Computed values

DD-RSH-CAM run on ordered Ga0.5Al0.5Sb (P-4m2), interstitial Cr, alloy with an ordered atomic arrangement (remark: this charge state isn't settled) finished: Cr–Ga nearest-neighbour bond length for charge +1 = 2.73 Å
RPBE at r2SCAN's lattice run on zinc-blende GaSb (F-43m), vacancy of Ga next to interstitial H, charge -2, C3v symmetry finished: bond length r(H–Sb) at the defect centre (64-site cell, one-point Brillouin-zone sampling) = 1.735 Å